| Crystal | Space group | Case | Functional | Result |
|---|---|---|---|---|
| Ru<sub>2</sub>TiO<sub>6</sub> | Cmmm | - | DFT-r2SCAN | magnetization M 0.0 μB/atom |
| AlNiAsSe | P3m1 | - | r2SCAN+rVV10 | E<sub>form</sub> -0.5 eV atom⁻¹ |
| W<sub>4</sub>Sb<sub>2</sub>Se<sub>11</sub> | P312 | - | optB86b-vdW | magnetization M 0.0 μB/atom |
| dimolybdenum pentasulfide (Mo<sub>2</sub>S<sub>5</sub>) | C2/m | - | r2SCAN+rVV10 | mean atomic volume 19 Å³ per atom |
| Sn<sub>3</sub>Si | P-1 | no spin | DFT-r2SCAN | D<sub>calc</sub> 5.14 g cm⁻³; atomization energy per atom 3.55 eV atom⁻¹; density of states at the Fermi level 0.046 per eV per atom |
| Mn<sub>6</sub>MoSc<sub>2</sub> | I4<sub>1</sub>/amd | double counting: fixed, bands: r2scan, kelvin: 600 | r2SCAN+DMFT at 600 K with a fixed double counting, paramagnetic | paramagnetic DMFT band gap 0.0 eV; largest instantaneous local magnetic moment along one axis from DMFT 2.57 μB |
| In<sub>2</sub>AgAsS<sub>2</sub> | I-4m2 | - | r2SCAN+rVV10 | D<sub>calc</sub> 5.17 g cm⁻³; energy relative to competing phases 54 meV/atom; atomization energy per atom 3.41 eV atom⁻¹ |
| SrCaS2 | R-3m | - | DFT-r2SCAN | calculated bandgap 2.8 eV |
| GeMoO<sub>5</sub> | P-1 | - | r2SCAN+rVV10 | mean atomic volume 10 Å³ per atom |
| MgV4O5 | I4/m | - | DFT-HSE06 | calculated minimum direct band gap 3.14 eV; D<sub>calc</sub> 5.21 g cm⁻³; energy relative to competing phases 3 meV/atom |
| TaCoAs2 | P63/mmc | - | DFT-r2SCAN | shear modulus μ 97 GPa; E 246 GPa |
| Lu2RuCd | Pm-3m | - | DFT-r2SCAN | mean atomic volume 21 Å³ per atom |